First-principles data

At the r2SCAN meta-GGA level, the (211) surface of MnAg3 [Pm-3m] shows a specific surface energy of 1.12 J/m2. According to r²SCAN+U, BeMnO2 [I-42d] has a largest atom-resolved magnetic moment of 3.98 μB, a magnetisation μ0M of 0.00 T and an energy advantage of parallel spin alignment over the best alternative arrangement of -203 meV per magnetic atom. At the r²SCAN with the coupling to phonons level, YB [R-3m] shows a r2SCAN electronic specific heat coefficient γ, including any spin-orbit correction of 7.35 mJ/(mol K²). At the r2SCAN meta-GGA level, Ti3TcO [P4/mmm] shows a modulus of rigidity of 102 GPa and a Young's modulus of 261 GPa.